Computed values

Ca3O12Ru2Tc2 (P1) / r2SCAN meta-GGA / mass per unit volume 5.31 g/cm3 / ΔE vs. competing phases 42 meV atom⁻¹ / cohesive energy 5.49 eV/atom
ClNa4O4Ta (C2/m) / DFT (PBE) / mass per unit volume 4.06 g/cm3 / ΔE vs. competing phases 60 meV atom⁻¹ / cohesive energy 4.72 eV/atom
stannite CdCu2S4Sn (I-42m) / r2SCAN meta-GGA / mass per unit volume 4.76 g/cm3 / ΔE vs. competing phases 4 meV atom⁻¹ / cohesive energy 3.52 eV/atom [experimental value: density = 4.77 g/cm³ (tetragonal, X-ray density)]
Ni2GaSi (Fm-3m), no spin / r2SCAN meta-GGA / mass per unit volume 7.86 g/cm3 / cohesive energy 4.53 eV/atom / D(E_F) 0.29 per eV per atom
LiMnO4V (Cmcm) / DFT (PBE) / mass per unit volume 3.69 g/cm3 / ΔE vs. competing phases 2 meV atom⁻¹ / cohesive energy 5.47 eV/atom
AuF6Li (P63/m) / r2SCAN meta-GGA / mass per unit volume 5.26 g/cm3 / ΔE vs. competing phases 27 meV atom⁻¹ / cohesive energy 2.89 eV/atom
N4SU3 (R-3m) / r2SCAN meta-GGA / mass per unit volume 10.97 g/cm3 / ΔE vs. competing phases -7 meV atom⁻¹ / cohesive energy 6.59 eV/atom / D(E_F) 0.55 per eV per atom
AgTi (P4/nmm) / r2SCAN meta-GGA / mass per unit volume 7.48 g/cm3 / ΔE vs. competing phases 68 meV atom⁻¹ / cohesive energy 3.76 eV/atom / D(E_F) 0.70 per eV per atom
SbF3 (Ama2) / r²SCAN+D3 / mass per unit volume 4.67 g/cm3 / ΔE vs. competing phases -80 meV atom⁻¹ [experimental value: density = 4.38 g/cm³ (orthorhombic, 298 K)]
F7MnSbZn (P1) / r²SCAN+rVV10 / mass per unit volume 4.80 g/cm3 / ΔE vs. competing phases 27 meV atom⁻¹ / cohesive energy 4.05 eV/atom
B10Nd3Re2 (P2/m) / DFT (PBE) / mass per unit volume 8.74 g/cm3 / ΔE vs. competing phases 117 meV atom⁻¹ / D(E_F) 0.24 per eV per atom
MnN2V (C2/m) / r2SCAN meta-GGA / mass per unit volume 5.96 g/cm3 / ΔE vs. competing phases 107 meV atom⁻¹ / cohesive energy 5.23 eV/atom / D(E_F) 0.38 per eV per atom
Nb2Si (I4/mcm) / r2SCAN meta-GGA / mass per unit volume 7.27 g/cm3 / ΔE vs. competing phases 25 meV atom⁻¹ / cohesive energy 6.47 eV/atom / D(E_F) 0.60 per eV per atom
W2Ni3B (P63/mmc) / r2SCAN meta-GGA / mass per unit volume 13.74 g/cm3 / ΔE vs. competing phases 210 meV atom⁻¹ / cohesive energy 6.03 eV/atom / D(E_F) 0.83 per eV per atom
Cs2O (Pnma) / r²SCAN+rVV10 / mass per unit volume 5.14 g/cm3 / ΔE vs. competing phases 18 meV atom⁻¹ / cohesive energy 2.64 eV/atom [experimental value: Cs2O (R-3m): density = 4.65 g/cm³, cohesive energy = 2.58 eV per atom (heats of formation)]
Hf5C4S (P63/mmc) / DFT (PBE) / mass per unit volume 11.91 g/cm3 / ΔE vs. competing phases 15 meV atom⁻¹ / cohesive energy 7.72 eV/atom / D(E_F) 0.35 per eV per atom
Ba3(PO4)2 (R-3m) / r2SCAN meta-GGA / mass per unit volume 5.22 g/cm3 / ΔE vs. competing phases -157 meV atom⁻¹ / cohesive energy 5.89 eV/atom [experimental value: density = 5.25 g/cm³]
AgCrO5S (C2/c) / r²SCAN+U / mass per unit volume 4.84 g/cm3 / ΔE vs. competing phases 132 meV atom⁻¹
Rb2NaLuF6 (Fm-3m) / DFT (PBE) / mass per unit volume 4.48 g/cm3 / ΔE vs. competing phases -44 meV atom⁻¹ / cohesive energy 4.67 eV/atom
O5S2Tb2Ti2 (I4/mmm) / r2SCAN meta-GGA / mass per unit volume 5.65 g/cm3 / ΔE vs. competing phases -39 meV atom⁻¹
LuNi2SnY (Pmmn) / r2SCAN meta-GGA / mass per unit volume 8.63 g/cm3 / ΔE vs. competing phases 55 meV atom⁻¹ / cohesive energy 4.78 eV/atom / D(E_F) 0.64 per eV per atom
MoO6Ra2Sr (C2/m) / DFT (PBEsol) / mass per unit volume 7.61 g/cm3
Br2K (I4/mmm) / r²SCAN+rVV10 / mass per unit volume 3.15 g/cm3 / ΔE vs. competing phases 35 meV atom⁻¹ / cohesive energy 2.61 eV/atom
Cl4CrK2 (Cmce) / r²SCAN+rVV10 / mass per unit volume 2.43 g/cm3 / ΔE vs. competing phases 4 meV atom⁻¹ / cohesive energy 3.50 eV/atom
F6VZr (Imma) / r²SCAN+U / mass per unit volume 2.53 g/cm3
yellow ITl / r²SCAN+rVV10 / mass per unit volume 7.20 g/cm3 / ΔE vs. competing phases -172 meV atom⁻¹ / cohesive energy 2.63 eV/atom [experimental value: density = 7.1 g/cm³ (298 K), cohesive energy = 2.1 eV per atom]
InMg2NaSe4 (R-3m) / r²SCAN+rVV10 / mass per unit volume 4.20 g/cm3 / ΔE vs. competing phases 28 meV atom⁻¹ / cohesive energy 3.49 eV/atom
CsN2Nb (Fd-3m) / r2SCAN meta-GGA / mass per unit volume 4.79 g/cm3 / ΔE vs. competing phases 9 meV atom⁻¹ / cohesive energy 5.18 eV/atom
CrPReRu (I-4), spin polarization neglected / r2SCAN meta-GGA / mass per unit volume 12.13 g/cm3 / cohesive energy 5.42 eV/atom / D(E_F) 0.746 per eV per atom
Cl3CsMn (R-3m) / r2SCAN meta-GGA / mass per unit volume 3.50 g/cm3 / ΔE vs. competing phases -27 meV atom⁻¹ / cohesive energy 3.52 eV/atom [experimental value: density = 3.49 g/cm³ (Cl3CsMn I (rhombohedral, 9-layer), X-ray density)]
AlBa2Se5Y (P-1) / r²SCAN+rVV10 / mass per unit volume 4.97 g/cm3 / cohesive energy 4.94 eV/atom
Au3Mo2F20 (P4/m) / r²SCAN+U / mass per unit volume 3.20 g/cm3